SevenNet-l3i5 (machine-learned potential) gives In6AlN7 (C2/m) a volume of 12.5 Å^3/atom.

PBEsol predicts that ordered TiSi0.5Ge0.5 (#47) (-3% uniaxial strain along [001]) has a volume of 14.7 Å^3/atom.

GFN1-xTB (tight binding) gives Al7P2As5 (#160) a volume of 21.5 Å^3/atom.

PBE predicts that ordered Hf0.5Ti0.5Ge (#51) (-0.75% biaxial strain in the (001) plane) has a volume of 17.5 Å^3/atom.